K3MgCoBiO6 (C2)
functional: AM05
remark: doubtful: it includes the strain energy of another functional's geometry
E_mix (ref. K3Mg2BiO6 and K3Co2BiO6, both C2/m): 4.448 meV atom⁻¹